DFT results

gas-phase reaction SnH3Ph → SnH3 + Ph / PBE0-D3(BJ) / Sn-C distance to the leaving ligand in the reactant 2.133 Å / total Wiberg-Mayer bond order to the leaving ligand 0.89 / relaxed force constant of the bond that breaks 228 N/m / Bader charge on the leaving ligand in the reactant -0.39 e / electronic dissociation energy to unrelaxed fragments 335 kJ/mol
the gas-phase reaction SnMe3(nBu) → SnMe3 + nBu / PBE0-D3(BJ) / Sn-C distance to the leaving ligand in the reactant 2.164 Å / total Wiberg-Mayer bond order to the leaving ligand 0.86 / relaxed force constant of the bond that breaks 201 N/m / Bader charge on the leaving ligand in the reactant -0.38 e / electronic dissociation energy to unrelaxed fragments 314 kJ/mol